Computed values

Calculations on rhombohedral BaHfB2O6 (space group R-3) with r2SCAN meta-GGA yield an electronic permittivity by r2SCAN of 3.19.

With r2SCAN meta-GGA, we obtain for BaTaNbO6 (space group Pc) an electronic permittivity by r2SCAN of 4.68.

Calculations on tetragonal SrC4O4 (space group I-4m2) with r2SCAN meta-GGA yield an electronic permittivity by r2SCAN of 2.91.

Calculations on monoclinic PbPdSiP4O14 (space group P21/m) with r2SCAN meta-GGA yield an electronic permittivity by r2SCAN of 3.31.

Calculations on rhombohedral Tl2BH4Cl (space group R3m) with r2SCAN meta-GGA yield an electronic permittivity by r2SCAN of 3.87.

With r2SCAN meta-GGA, we obtain for AcZn3N3 (space group P63/m) an electronic permittivity by r2SCAN of 6.78.

Calculations on hexagonal ZnHfC3N6 (space group P-6c2) with r2SCAN meta-GGA yield an electronic permittivity by r2SCAN of 4.21.

Calculations on trigonal La2GeF2 (space group P-3m1) with r2SCAN meta-GGA yield an electronic permittivity by r2SCAN of 9.82.

Calculations on tetragonal VSrO2N (space group P4mm) with r2SCAN meta-GGA yield an electronic permittivity by r2SCAN of 5.85.

Calculations on orthorhombic Sc2CaS4 (space group Cmcm) with r2SCAN meta-GGA yield an electronic permittivity by r2SCAN of 6.88.

With r2SCAN meta-GGA, we obtain for rhombohedral NH4GeI3 (space group R3m) an electronic permittivity by r2SCAN of 7.30.

Calculations on cubic IrBaNaH6 (space group F-43m) with r2SCAN meta-GGA yield an electronic permittivity by r2SCAN of 3.47.

Calculations on orthorhombic ZnIBr3 (space group Fddd) with r2SCAN meta-GGA yield an electronic permittivity by r2SCAN of 4.20.

With r2SCAN meta-GGA, we obtain for trigonal Ti4La4SrO15 (space group P3c1) an electronic permittivity by r2SCAN of 5.41.

Calculations on RbTaO3 (space group Amm2) with r2SCAN meta-GGA yield an electronic permittivity by r2SCAN of 4.78.

With r2SCAN meta-GGA, we obtain for Hf3TiO8 (space group I-42m) an electronic permittivity by r2SCAN of 5.00.

Calculations on cubic Tl2TeCl6 (space group Fm-3m) with r2SCAN meta-GGA yield an electronic permittivity by r2SCAN of 4.25.

With r2SCAN meta-GGA, we obtain for rhombohedral InSbO3 (space group R3m) an electronic permittivity by r2SCAN of 4.09.

Calculations on hexagonal CsH (space group P63/mmc) with r2SCAN meta-GGA yield an electronic permittivity by r2SCAN of 3.02.

With r2SCAN meta-GGA, we obtain for monoclinic CsSiPTe (space group P21/c) an electronic permittivity by r2SCAN of 8.87.

Calculations on monoclinic ZnC4O4 (space group C2/m) with r2SCAN meta-GGA yield an electronic permittivity by r2SCAN of 3.66.

Calculations on monoclinic Ga2Na2S3 (space group C2/m) with r2SCAN meta-GGA yield an electronic permittivity by r2SCAN of 4.82.

Calculations on tetragonal GaAgSiTe4 (space group I-4) with r2SCAN meta-GGA yield an electronic permittivity by r2SCAN of 9.67.

Calculations on rhombohedral SnSr3S4 (space group R3m) with r2SCAN meta-GGA yield an electronic permittivity by r2SCAN of 6.07.